First-principles data

With PBEsol with a finer k-mesh on r2SCAN+rVV10 geometries, we obtain for a ferroelectric Pca2_1 Hf0.5Zr0.5O2(001) film sandwiched between Mo(110) electrodes under short-circuit conditions (8 cation planes thick, ordered alloy, bcc Mo strained to fit the film, abrupt single-domain model, polarization counted from cubic fluorite, with 1/2 O removed and 1/2 F added for each outermost cation at its top interface, polarized away from the top interface) (remark: not checked against measurements; includes any change in the interface's reconstruction) an energy change from the stoichiometric interface (relative to O2 and F2 at 0 K, uncorrected) of 0.52 eV per O replaced.